DFT results

crystal, case, theory, remark, solution energy (taking up hexagonal La2O3 and HF and giving off monoclinic HfO2 and H2O) [eV per La], doping-induced change in the vacuum level difference (dopant-side surface minus opposite surface) [eV]
isolated slab with 6 metal-atom layers built from bulk P21/c HfO2 in the (-111) orientation, "bare, doped with 1 La for Hf and 1 F for O per 44 Å² cell, dopants in the outermost cation layer", r²SCAN+rVV10, not checked against measurements, -2.507, -0.99